Calculated properties

With SCAN, we obtain for Ni2GaSi (No. 194) (on the lattice of Ni2GaAl) a DOS within ~0.2 eV of E_F of 0.292 states/eV per atom. With LDA, we obtain for LiBa2CuP2 (No. 187) (remark: doubtful: the gap is so narrow that the bands may be inverted) an effective mass of electrons of 0.46 mₑ. Calculations on Au2CdSiSeTe3 (No. 8) with SevenNet-l3i5 (machine-learned potential) yield an atomic volume of 30.7 Å³/atom. With LDA, we obtain for Ag2HfAs2 (No. 164) a DOS within ~0.2 eV of E_F of 0.160 states/eV per atom. Calculations on Si7C (No. 25) (-2.4% uniaxial strain along [100]) with LAK yield an atomic volume of 17.2 Å³/atom. With optB88-vdW, we obtain for LaFeGe3 (No. 107) a theoretical electronic band gap of 0.00 eV. With PBEsol, we obtain for BaCaOTe (No. 186) a static dielectric constant κ of 11.9. With r2SCAN, we obtain for LaNi3Rh2 (No. 65) a ΔH_f of -0.33 eV atom⁻¹. Calculations on Zn4SnS5 (I4/mmm) with r2SCAN yield an atomic volume of 17.9 Å³/atom. Calculations on Tl2HgSiSe4 (No. 121) (+1.2% shear strain between [110] and [001]) with PBEsol (remark: without LO-TO splitting) yield a top zone-centre optical mode of 385 cm⁻¹. Calculations on Sr2SI2 (No. 166) with PET-OMAD-S+D3(BJ) (machine-learned potential) yield a frequency of the lowest Γ-point optical mode (negative values denote imaginary frequencies) of 49.65 cm⁻¹. Calculations on TaCo2Ga (Fm-3m) (-2.4% biaxial strain in the (001) plane) with HSE06 yield a theoretical electronic band gap of 0.00 eV. Calculations on Ag8Te3Se (No. 1) with HSE06 (remark: doubtful: it includes the strain energy of another functional's geometry) yield an excess enthalpy over a mechanical mixture of P212121 Ag2Te and P212121 Ag2Se of 3.506 meV per atom. With PBEsol, we obtain for Na3In3Se4S2 (No. 12) an isotropic aggregate V_S of 2.188 km s⁻¹ and a Debye temperature (elastic) of 255.6 K. With SevenNet-l3i5 (machine-learned potential), we obtain for Co2Sn3 (No. 164) a c44 of 25.53 GPa, a Poisson's ratio (Hill) of 0.386, a polycrystalline longitudinal elastic wave velocity v_l of 3.811 km s⁻¹, an isotropic aggregate V_S of 1.643 km s⁻¹ and a Debye temperature (elastic) of 209.6 K. With r2SCAN, we obtain for Ag2CdTiS2Se2 (No. 42) a frequency of the lowest Γ-point optical mode (negative values denote imaginary frequencies) of 34.68 cm⁻¹.